1. the aqueous oxidation of the Ge-H bond of GeH(SiH3)F-H (a cluster model of SiGe) by H2O2, 3 further explicit waters, etchant at 1 mol/L, a second alternative to the lowest path found, multistep oxidation: r2SCAN-D4/SMD//B3LYP-D4 (remark: this method missed its lab check; rough, as a constrained structure stands in for a saddle; a closed shell was kept, though an open one is lower; ωB97M-V's barriers for Ge and SiGe are far above those from measured etch rates) largest free energy barrier at 25 °C measured from the reactants or any preceding minimum 90.8 kJ/mol
2. reaction in which H$_2$PO$_4$⁻ helps water split the Si–N bond of the silicon nitride model fragment Si(NH$_2$)$_2$(OH)-NHSiH$_3$ in an aqueous medium, microsolvated by 3 extra waters, 1 mol/L etchant, associative route, not the most favorable path found: PBE0-D3(BJ)/SMD//B3LYP-D4 (remark: this method missed its lab check; ωB97M-V's Si-N barriers are far below those from measured etch rates) largest free energy barrier at 25 °C measured from the reactants or any preceding minimum 41.4 kJ/mol
3. Si–Sn bond oxidation by peracetic acid in water (SiH$_2$(OH)–SnH$_3$ cluster model of SiGeSn), explicit solvation by 3 extra H2O, etchant conc. 1 M, nonconcerted oxidation, alternate mechanism to the lowest found: ωB97M-V/C-PCM//B3LYP-D4 (remark: this method missed its lab check; the vibrations don't confirm a saddle) largest free energy barrier at 25 °C measured from the reactants or any preceding minimum 89.8 kJ/mol
4. aqueous cleavage of the B-N bond of B(OH)2-NHB(NH2)2 (a cluster model of boron nitride) by HF, microsolvated by 3 extra waters, 1 mol/L etchant, associative route, not the most favorable path found: PBE0-D3(BJ)/SMD//B3LYP-D4 (remark: this method missed its lab check) largest free energy barrier at 25 °C measured from the reactants or any preceding minimum 52.7 kJ/mol
5. aqueous-phase HF$_2$⁻ attack cleaving the B–O linkage of a B(OH)F-OSi(OH)$_3$ cluster representing borosilicate glass, 3 additional explicit H₂O, etchant at 1 mol L⁻¹, associative reaction path: PBE0-D3(BJ)/SMD//B3LYP-D4 (remark: this method missed its lab check) largest free energy barrier at 25 °C measured from the reactants or any preceding minimum 58.8 kJ/mol, decadic logarithm of the Eyring–Polanyi rate per bond in s⁻¹ at 25 °C with etchant at 1 mol dm⁻³ 2.5
6. H$_2$F$_3$⁻ attack on a Si(OSiH$_3$)(OH)$_2$-OSiH$_3$ cluster representing SiO$_2$ with Si–O bond rupture in aqueous medium, 3 additional explicit H₂O, etchant at 1 mol L⁻¹, associative reaction path: r2SCAN-D4/SMD//B3LYP-D4 (remark: this method missed its lab check) largest free energy barrier at 25 °C measured from the reactants or any preceding minimum 41.5 kJ/mol, decadic logarithm of the Eyring–Polanyi rate per bond in s⁻¹ at 25 °C with etchant at 1 mol dm⁻³ 5.5
7. aqueous cleavage of the Si-O bond of Si(OSi(OH)3)2(OH)-OSi(OH)3 (a cluster model of SiO2) by water, pure water, 3 explicit water molecules added, via the associative pathway: ωB97M-V/C-PCM//B3LYP-D4 (remark: this method missed its lab check) largest free energy barrier at 25 °C measured from the reactants or any preceding minimum 84.3 kJ/mol, log10 of the pseudo-first-order Eyring rate constant per bond in s⁻¹ at 25 °C in pure water -2.0
8. aqueous-phase oxidation by H$_2$O$_2$ of the Si-H bond in silicon modeled as a Si(SiH$_3$)(OH)$_2$-H cluster, stepwise oxidation mechanism, 3 additional explicit waters, etchant concentration 1 mol/L: DLPNO-CCSD(T)/CBS//B3LYP-D4 plus ωB97M-V/SMD solvation (remark: this method missed its lab check) largest free energy barrier at 25 °C measured from the reactants or any preceding minimum 121.4 kJ/mol, decadic logarithm of the Eyring–Polanyi rate per bond in s⁻¹ at 25 °C with etchant at 1 mol dm⁻³ -8.5
9. the aqueous cleavage of the Si-O bond of Si(OH)2F-OH by HF, 3 further explicit waters, etchant at 1 mol/L, associative path: ωB97M-V/SMD//B3LYP-D4 (remark: this method missed its lab check) largest free energy barrier at 25 °C measured from the reactants or any preceding minimum 39.7 kJ/mol, decadic logarithm of the Eyring–Polanyi rate per bond in s⁻¹ at 25 °C with etchant at 1 mol dm⁻³ 5.8, decimal logarithm of the second-order Eyring rate coefficient per bond in dm³ mol⁻¹ s⁻¹ at 25 °C and infinite dilution 5.8
10. aqueous-phase rupture of the Si–O linkage by H2O in hafnium silicate modeled as the cluster Si(OH)$_3$-OHf(OH)$_3$, alt. to lowest path found, associative mechanism, pure H₂O, 3 additional explicit H₂O: r2SCAN-D4/SMD//B3LYP-D4 (remark: this method missed its lab check; the metal has fewer neighbors than in many solids, so may react far more easily than its film; the metal may hold too few waters; forms with a further bridge, which can be much lower, were left out) largest free energy barrier at 25 °C measured from the reactants or any preceding minimum 84.8 kJ/mol
11. H$_2$F$_3$⁻ attack on a Ge(SiH$_3$)(OH)$_2$-SiH$_3$ cluster representing SiGe with Ge–Si bond rupture in aqueous medium, explicit solvation by 3 extra waters, 1 molar etchant, direct channel, not via an adduct: LC-ωPBE-D3(BJ)/SMD//B3LYP-D4 (remark: this method missed its lab check; ωB97M-V's barriers for Ge and SiGe are far above those from measured etch rates) largest free energy barrier at 25 °C measured from the reactants or any preceding minimum 155.4 kJ/mol, decadic logarithm of the Eyring–Polanyi rate per bond in s⁻¹ at 25 °C with etchant at 1 mol dm⁻³ -14.4
12. rupture of the Si–H bond in SiF$_3$-H on reaction with F⁻ in aqueous medium, microsolvated by 3 extra waters, 1 mol/L etchant, associative route, not the most favorable path found: PBE0-D3(BJ)/SMD//B3LYP-D4 (remark: this method missed its lab check; rough, as a constrained structure stands in for a saddle) largest free energy barrier at 25 °C measured from the reactants or any preceding minimum 75.4 kJ/mol
13. the aqueous cleavage of the Hf-O bond of Hf(OH)3-OHf(OH)3 (a cluster model of HfO2) by acetic acid, 3 further explicit waters, etchant at 1 mol/L, a path on which the metal first binds the new group: LC-ωPBE-D3(BJ)/SMD//B3LYP-D4 (remark: this method missed its lab check; the metal has fewer neighbors than in many solids, so may react far more easily than its film; the metal may hold too few waters; ωB97M-V's barriers on metals are below measured ones; forms with a further bridge, which can be much lower, were left out) largest free energy barrier at 25 °C measured from the reactants or any preceding minimum 54.3 kJ/mol, decadic logarithm of the Eyring–Polanyi rate per bond in s⁻¹ at 25 °C with etchant at 1 mol dm⁻³ 3.3
14. Si–O scission (cluster: Si(CH$_3$)(OH)$_2$-OSiH$_3$, model for: low-k OSG, etchant: HCl, solvent: water), 1 M pre-complexed etchant, +3 explicit H2O, associative route: ωB97M-V/C-PCM//B3LYP-D4 (remark: this method missed its lab check) largest free energy barrier at 25 °C measured from the reactants or any preceding minimum 81.4 kJ/mol, log10 of the reaction rate per bond in 1/s from the Eyring equation at 25 °C with the preassociated etchant complex at 1 M -1.5
15. combined attack of HF and H$_3$O⁺ on a Zr(OH)$_3$-OZr(OH)$_3$ cluster representing ZrO$_2$ with Zr–O bond rupture in aqueous medium, reactants plus 3 explicit H2O, preformed etchant complex conc. 1 M, incoming group attaches to the metal first: ωB97M-V/SMD//B3LYP-D4 (remark: this method missed its lab check; the metal has fewer neighbors than in many solids, so may react far more easily than its film; the metal may hold too few waters; ωB97M-V's barriers on metals are below measured ones; forms with a further bridge, which can be much lower, were left out) largest free energy barrier at 25 °C measured from the reactants or any preceding minimum 50.0 kJ/mol, log10 of the reaction rate per bond in 1/s from the Eyring equation at 25 °C with the preassociated etchant complex at 1 M 4.0
16. Si–N hydrolysis (cluster: Si(OH)$_3$-NHBH$_2$, model for: SiBN, reagent and solvent: water), microsolvated by 3 additional waters, in pure water, direct adduct-free channel, not the lowest channel located: PBE0-D3(BJ)/SMD//B3LYP-D4 (remark: this method missed its lab check; ωB97M-V's Si-N barriers are far below those from measured etch rates) largest free energy barrier at 25 °C measured from the reactants or any preceding minimum 108.7 kJ/mol